Crystal & Case & Theory & Remark & Lowest removal energy found among the sites, with any ligands supplied by the surface [eV] \\
\hline
Br-covered Si(100) at 8.5 Br atoms/nm², starting from the clean p(2×2) buckled-dimer surface & removal of one surface atom as SiBr4(g), A = 1.18 nm² per surface cell & HSE06//r2SCAN+rVV10 & not checked against measurements; a rebuilt layer, which a real surface needn't reach; an upper bound & 1.09 \\
HF/a-HfO$_{2}$ at 3.3 HF adsorbed per nm², with 6.7 OH per nm² before adsorption & removal of one surface atom as HfF4(g), A = 1.20 nm² per surface cell & HSE06//r2SCAN+rVV10 & not checked against measurements; a rebuilt layer, which a real surface needn't reach; an upper bound; one patch of a glass that a learned potential made & 4.16 \\
Si$_{0.5}$Ge$_{0.5}$(100)-(2×1) with one H on each dimer atom, after exchanging 3.3 H per nm² for F & removal of one surface atom as GeF4(g), A = 1.23 nm² per surface cell & rev-vdW-DF2//r2SCAN+rVV10 & not checked against measurements; an upper bound; one random arrangement of the alloy & 8.73 \\
initially bare Cu(110), after adsorbing 2.8 I per nm² & removal of one surface atom as CuI2(g), 0.72 nm² cell & r2SCAN+rVV10 & not checked against measurements; an upper bound & 5.58 \\
initially clean Al(100) after adsorption of 9.4 F atoms per nm² & removal of one surface atom as AlF3(g), A = 1.27 nm² per surface cell & rev-vdW-DF2//r2SCAN+rVV10 & not checked against measurements; a rebuilt layer, which a real surface needn't reach; an upper bound & 1.99 \\
initially bare InP(110), after adsorbing 8.2 HF per nm² & removal of one surface atom as InF3(g), 1.47 nm² cell & RPBE//r2SCAN+rVV10 & not checked against measurements; a rebuilt layer, which a real surface needn't reach; an upper bound & 2.22 \\